the gas-phase ion-pair formation e⁻ + SbCl2(NMe2) → SbCl(NMe2)⁺ + Cl⁻ + e⁻ by B2GP-PLYP-D3(BJ)//ωB97X-D3(BJ) (remark: not checked against measurements) -> minimum energy thermochemically required for the reaction at 0 K 6.66 eV
gas-phase dissociation Sn(OH)(OiPr) → Sn(OiPr) + OH by CCSD(T)//ωB97X-D3(BJ) (remark: not checked against measurements) -> energy required to break the bond at T = 0 K 4.14 eV
gaseous NbBr3 by ωB97M-V//PBE0-D3(BJ) -> energy of the broken-symmetry singlet relative to the triplet 19.2 kJ/mol
the second transition state in the aqueous cleavage of the Si-O bond of Si(OH)3-OSiH3 (a cluster model of SiO2) by water (helped by F⁻), 3 further explicit waters, etchant at 1 mol/L, associative path; at this point: Si-O breaks and H transfer by B3LYP-D4/C-PCM -> Si–O distance to the leaving group 1.952 Å, imaginary frequency magnitude 117 cm⁻¹